Calculated properties

PBEsol on HSE06 geometries gives the Mg_{Si}–Sc_{Si} pair in 4H-SiC (4H polytype, charge -1, spin 1, on the hexagonal site of Si and the quasi-cubic site of Si, about C1 symmetry, nucleus: Sc with 4 C at 2.10 to 2.18 Å, part of the defect, 2.1 Å from the atom with the most spin) (remark: not checked against measurements; the ground state is unsure) a ⁴⁵Sc quadrupolar coupling constant CQ of 9.00 MHz.